Calculated properties

At the r²SCAN level, scandium monogermanide [Cmcm, orthorhombic] shows an absorption of a small sphere in water (400 to 700 nm) of 14 μm²/μm³ and an absorption of a small sphere in water (700 to 1350 nm) of 7.2 μm²/μm³.
According to r2SCAN+rVV10, Y4GeSbSe2 [P2/m, monoclinic] has a theoretical band gap with spin-orbit coupling of 0.00 eV.
At the r2SCAN+SOC level, Co2Rh7 [P-31m] shows an orbital moments (spins along c, Co) of 0.094 μB and an orbital moments (spins along [1 −1 0], Co) of 0.081 μB.
At the r²SCAN level, Sc3CrS6 [R-3] shows an elastic constant (C15) of -2.8 GPa.